Computed values

amorphous SiO2 with 4.1 Si-CH3 per nm², C atom (in C5H10O2; bonded to 3 H and C; one of 3 alike) of reacted tBuCOOH (turned into C6H13O2 (with CH3 from the slab, on Si)), coverage 0.69 per nm² / HSE06 ΔSCF on r2SCAN+rVV10 geometries (remark: not checked against measurements; one small patch, and a learned potential made the glass; other products may be lower) / core-level C 1s binding-energy shift (relative to C bonded to 3 H and C in gaseous tBuCOOH) -1.25 eV